Simulation summary

Compound, Space group, System, Functional, Remark, Result
the Al vacancy on Al/Ru-terminated CsCl-type RuAl(110), -, ideal cut, RPBE, the same calculation in r2SCAN missed its lab check on pure metals' adatoms; its lowest form is Ru vacancy plus Ru on Al's site; uses lower magnetic states in which it wasn't relaxed, "migration barrier (along [001]) 1.39 eV; activation energy of diffusion, formation plus migration (along [001], stoichiometric crystal at 300 °C) 2.82 eV; saddle-point energy relative to the unreconstructed defect (along [001]) 0.78 eV; migration barrier (across [001]) 1.39 eV; activation energy of diffusion, formation plus migration (across [001], stoichiometric crystal at 300 °C) 2.83 eV; saddle-point energy relative to the unreconstructed defect (across [001]) 0.78 eV"
CuAu-I ordered InGaAs2, P-4m2, "H migration by the interstitial mechanism, an ordered alloy, path: the lowest for long-range travel along one line, charge +1", HSE06, not checked against measurements, migration barrier 0.73 eV
Al8Mo3, C2/m, "Mo on Al's site paired with one Al vacancy, cell with β = 101°", r2SCAN, this method missed its lab check on diffusion in compounds; a lower path may exist; uses lower magnetic states in which it wasn't relaxed, "migration barrier (along a) 2.60 eV; activation energy of diffusion, formation plus migration (along a, stoichiometric crystal at 300 °C) 5.28 eV; migration barrier counted from the lowest metastable state on its path (along a) 2.09 eV; migration barrier (along b) 1.86 eV; activation energy of diffusion, formation plus migration (along b, stoichiometric crystal at 300 °C) 4.54 eV; migration barrier counted from the lowest metastable state on its path (along b) 1.46 eV"
diffusion of the O vacancy along the (110) twin boundary in monoclinic ZrO2, -, charge +2, HSE06, not checked against measurements; no finite-size charge correction; the two grains differ in potential, "migration barrier (along [001]) 0.80 eV; migration barrier (in the plane, perpendicular to [001]) 0.93 eV; migration barrier in the easiest direction minus the bulk's 0.05 eV"
ZrN, Fm-3m, Al migration by the interstitial mechanism, PBEsol on r2SCAN geometries, not checked against measurements, migration barrier (in all three dimensions) 2.19 eV; solution energy at the highest saddle (against bulk Al) 10.33 eV
hafnium nitride, Fm-3m, interstitial titanium diffusion, HSE06 on r2SCAN geometries, not checked against measurements; a hybrid on so coarse a k-mesh is unreliable in a metal, migration barrier (in all three dimensions) 0.76 eV
copper, Fm-3m, "vacancy-mediated hafnium diffusion, on Cu's site, paired with a vacancy of Cu", r2SCAN, not checked against measurements, migration barrier (in all three dimensions) 0.70 eV; top of the highest hop in which the guest moves (above the lowest guest-vacancy pair) 0.41 eV; solute-vacancy binding energy (positive if they attract) 0.22 eV
diffusion of the Si self-interstitial in bulk fluorite CoSi2, -, -, r2SCAN, "not checked against measurements; the defect's lowest form includes an antisite, and might come apart", migration barrier 3.03 eV
C, Fd-3m, "As migration by the interstitial mechanism, path: the lowest for long-range travel, charge +1", PBEsol, a change of spin could lower the barrier, migration barrier 7.71 eV
titanium disilicide, Fddd, "interstitial niobium diffusion, axes a < b < c", PBEsol on r2SCAN geometries, "not checked against measurements; a lower, disordered structure isn't counted", "migration barrier (along [101]) 1.58 eV; migration barrier (in all three dimensions) 1.72 eV; solution energy at the highest saddle (against bulk Nb) 4.43 eV; energy of the true interstitial above the lowest form, where it takes a host atom's site 0.31 eV; migration barrier as a true interstitial, never resting on a host atom's site 1.41 eV"
diffusion of the Ni vacancy along the (110) twin boundary in MnP-type NiSi, -, -, PBEsol, not checked against measurements, "migration barrier (along [001]) 1.80 eV; migration barrier (along [1-10]) 1.80 eV; migration barrier in the easiest direction minus the bulk's -0.22 eV; migration barrier in the easiest direction minus the bulk's, plus the segregation energy -0.60 eV"
silicon, -, "migration of the In_Si–V_Si pair, path: the lowest for long-range travel, charge 0", PBEsol, -, migration barrier 1.99 eV
dimolybdenum carbide, Pbcn, "vacancy-mediated ruthenium diffusion, on Mo's site, paired with a vacancy of Mo, axes a < c < b", r2SCAN, not checked against measurements; a lower path may be missing; activation energies built on it missed their lab check, migration barrier (along [001]) 2.71 eV; upper bound on the migration barrier (within the (010) plane) 2.86 eV; upper bound on the migration barrier (in all three dimensions) 2.87 eV; top of the highest hop in which the guest moves (above the lowest guest-vacancy pair) 2.71 eV
ruthenium, -, "migration of the Ge_Ru–V_Ru pair, path: the lowest for long-range travel", r2SCAN, -, migration barrier 2.05 eV
Al vacancy on Al-terminated fluorite AuAl2(111), -, "ideal cut, lowest-energy termination", PBEsol, the same calculation in r2SCAN missed its lab check on pure metals' adatoms; this ideal face wouldn't be stable in equilibrium, "migration barrier 0.91 eV; activation energy of diffusion, formation plus migration (stoichiometric crystal at 300 °C) 1.34 eV"
pentatitanium trisilicide, P6₃/mcm, Siᵢ center, r2SCAN, this method missed its lab check on diffusion in compounds; uses lower magnetic states in which it wasn't relaxed, "migration barrier (along c) 2.52 eV; activation energy of diffusion, formation plus migration (along c, stoichiometric crystal at 300 °C) 4.13 eV"
Ta2N, P-31m, "W migration by the vacancy mechanism, on Ta's site, paired with a vacancy of Ta", r2SCAN, not checked against measurements; activation energies built on it missed their lab check, migration barrier (within the (001) plane) 3.73 eV; upper bound on the migration barrier (in all three dimensions) 4.29 eV; top of the highest hop in which the guest moves (above the lowest guest-vacancy pair) 3.73 eV
rhodium, Fm-3m, rhodium divacancy, RPBE, "the same calculation in r2SCAN missed its lab check on diffusion in compounds, but not in pure metals", "migration barrier 0.87 eV; activation energy of diffusion, formation plus migration 4.20 eV; migration barrier counted from the lowest metastable state on its path 0.80 eV"
monoclinic hafnium oxide, -, "interstitial molybdenum diffusion, path: the lowest for long-range travel along one line, charge +2", PBEsol, not checked against measurements, migration barrier 2.62 eV
aluminum nitride, -, "interstitial gallium diffusion, path: the lowest for long-range travel within one plane, charge +3", PBEsol, not checked against measurements, migration barrier 1.40 eV
nickel monoaluminide, Pm-3m, "vacancy-mediated germanium diffusion, on Ni's site, paired with a vacancy of Ni", optB86b-vdW on r2SCAN geometries, not checked against measurements; an upper bound; activation energies built on it missed their lab check, migration barrier (in all three dimensions) 2.53 eV; top of the highest hop in which the guest moves (above the lowest guest-vacancy pair) 1.81 eV
gallium arsenide, -, "interstitial hydrogen diffusion, path: the lowest for long-range travel, charge -1", PBEsol, -, migration barrier 0.81 eV
WC-type tantalum nitride, -, "interstitial hydrogen diffusion, path: the lowest for long-range travel along one line", r2SCAN, a doubtful electronic state; not checked against measurements, migration barrier 1.82 eV; migration volume (positive if pressure raises the barrier) -0.1 Å³; slope of the migration barrier with tensile biaxial strain in the (001) plane 91 meV/%; slope of the migration barrier with tensile strain under uniaxial stress along [100] (minimum over orientations) -3 meV/%; slope of the migration barrier with tensile strain under uniaxial stress along [100] (maximum over orientations) 50 meV/%
the W adatom on bcc W(111), -, ideal cut, RPBE, the same calculation in r2SCAN missed its lab check; this ideal face wouldn't be stable in equilibrium, "migration barrier 2.41 eV; activation energy of diffusion, formation plus migration 2.56 eV"